Calculations on the LuLaO3 (11-20) surface (space group P3m1) (film thickness 5.6 Å) with MACE-MPA-0 (machine-learned potential) yield a surface energy γ of 1.13 J m-2.
With revTPSS, we obtain for the (100) surface of InGaP2 (space group Pmn21) (8.1 Å film) (remark: doubtful: it includes the strain energy of another functional's geometry) a surface energy γ of 0.51 J m-2.
With WC, we obtain for the (001) surface of TaMo2 (space group Cmcm) (9.0 Å film) (remark: doubtful: it includes the strain energy of another functional's geometry) a surface energy γ of 3.16 J m-2.
With SevenNet-0 (machine-learned potential), we obtain for the GaAgSbCl (11-20) surface (space group R3m) (film thickness 6.5 Å) a surface energy γ of 0.19 J m-2.
Calculations on the MoWN2 (100) surface (space group Imm2) (film thickness 4.3 Å) with LDA (remark: doubtful: it includes the strain energy of another functional's geometry) yield a surface energy γ of 2.70 J m-2.
With CHGNet 0.3.0 (machine-learned potential), we obtain for the NiAs-type NiTe (10-10) surface (film thickness 10.3 Å) a surface energy γ of 0.32 J m-2.
Calculations on the In (111) surface (space group Im-3m) (film thickness 5.5 Å) with PBE+D3(BJ) (remark: doubtful: it includes the strain energy of another functional's geometry) yield a surface energy γ of 0.55 J m-2. Experiment gives In (I4/mmm) a mean surface energy of 0.674 J/m² (high temperature, near melting point).
With PBEsol, we obtain for the CoHfSi (110) surface (space group F-43m) (film thickness 8.1 Å) a surface energy γ of 1.93 J m-2.
With PBE, we obtain for the (11-20) surface of LiNiSSe (space group P3m1) (3.5 Å film) (remark: doubtful: it includes the strain energy of another functional's geometry) a surface energy γ of 0.30 J m-2.
With PBEsol, we obtain for the ilmenite NaSbO3 (11-20) surface (space group R-3) (film thickness 5.3 Å) a surface energy γ of 0.98 J m-2.
With PBE, we obtain for the NaCl-type NaI (110) surface (film thickness 9.0 Å) (remark: doubtful: it includes the strain energy of another functional's geometry) a surface energy γ of 0.18 J m-2.
Calculations on the (11-20) surface of delta-WN (space group P-6m2) (4.3 Å film) with LDA yield a surface energy γ of 2.43 J m-2.
Calculations on the (001) surface of PdSb2 (space group C2/c) (15.0 Å film) with PBEsol yield a surface energy γ of 0.84 J m-2.
With r²SCAN, we obtain for the ZnMgO2 (010) surface (space group C2/m) (film thickness 7.5 Å) a surface energy γ of 2.09 J m-2.
Calculations on the hexagonal close-packed Rh (11-20) surface (film thickness 5.5 Å) with PBEsol (remark: doubtful: it includes the strain energy of another functional's geometry) yield a surface energy γ of 2.87 J m-2.
With LDA, we obtain for the Si2CGe (010) surface (space group Cm) (film thickness 3.4 Å) (remark: doubtful: it includes the strain energy of another functional's geometry) a surface energy γ of 1.00 J m-2.
Calculations on the PtK2H4 (100) surface (space group I4/mmm) (film thickness 8.5 Å) with PBEsol yield a surface energy γ of 0.26 J m-2.
With PBEsol, we obtain for the monoclinic GaInO3 (001) surface (film thickness 5.9 Å) a surface energy γ of 1.22 J m-2.
With AM05, we obtain for the NiVSi (110) surface (space group F-43m) (film thickness 7.7 Å) (remark: doubtful: it includes the strain energy of another functional's geometry) a surface energy γ of 2.29 J m-2.
Calculations on the NbTaO5 (010) surface (space group P21/m) (film thickness 5.7 Å) with MACE-MPA-0+D3(BJ) (machine-learned potential) yield a surface energy γ of 0.79 J m-2.
With r²SCAN, we obtain for the C16 NiZr2 (101) surface (space group I4/mcm) (film thickness 4.1 Å) (remark: doubtful: it includes the strain energy of another functional's geometry) a surface energy γ of 1.81 J m-2.
With PET-MAD-S 1.6+D3(BJ) (machine-learned potential), we obtain for the beta-GaAlO3 (100) surface (film thickness 17.7 Å) a surface energy γ of 1.05 J m-2.
Calculations on the fluorite CdF2 (110) surface (space group Fm-3m) (film thickness 15.2 Å) with PBEsol yield a surface energy γ of 0.58 J m-2.
With PBEsol, we obtain for the (0001) surface plane of quartz (SiO2) (space group P3221) (film thickness 9.1 Å) a surface energy γ of 2.40 J m-2. In the lab, SiO2 (quartz, P3121) shows a mean surface energy of 0.78 J/m² (powder).
Calculations on the Ru2GeSi (100) surface (space group P21) (film thickness 14.4 Å) with r²SCAN (remark: doubtful: it includes the strain energy of another functional's geometry) yield a surface energy γ of 1.94 J m-2.
With rVV10, we obtain for the B2 RhSc (110) surface (space group Pm-3m) (film thickness 9.0 Å) a surface energy γ of 1.77 J m-2.
Calculations on the Cu5W (10-10) surface (space group P6322) (film thickness 7.8 Å) with PBE yield a surface energy γ of 1.98 J m-2.
Calculations on the Y2TeO6 (10-11) surface (space group R-3) (film thickness 19.5 Å) with PBE (remark: doubtful: it includes the strain energy of another functional's geometry) yield a surface energy γ of 0.72 J m-2.
Calculations on the TiBrCl (100) surface (space group P4/nmm) (film thickness 9.2 Å) with PET-OMat-S+D3(BJ) (machine-learned potential) yield a surface energy γ of 0.29 J m-2.
With PBE, we obtain for the cubic BaF2 (111) surface (film thickness 14.5 Å) a surface energy γ of 0.27 J m-2. As measured, it has a surface energy of 0.28 J/m² ((111) face, cleavage).
Calculations on the (11-20) surface of BeGeAs2 (space group R3m) (5.7 Å film) with SevenNet-l3i5 (machine-learned potential) yield a surface energy γ of 0.56 J m-2.
With PBEsol, we obtain for the GaSb (110) surface (film thickness 8.6 Å) a surface energy γ of 0.56 J m-2.